When Ba2Bi2S5 in C2/m is calculated with SOGGA, the electron band mass is 0.35 m0.
We ran DFT (PBEsol) on the (001) surface of PdIn4 in P4/nbm (11.6 Å film) and found that its DOS within ~0.2 eV of E$_F$ is 0.388 states/eV per atom.
We ran DFT (PBEsol) on SrMgZn$_2$Ge$_2$(11$\bar{2}$0) in P$\bar{3}$m1 (6.4 Å slab) and found that its DOS within ~0.2 eV of E$_F$ is 0.537 states/eV per atom.
When Ni$_5$Co$_6$ in C2/m is calculated with DFT (PBEsol), the volume per atom is 10.4 Å3/atom.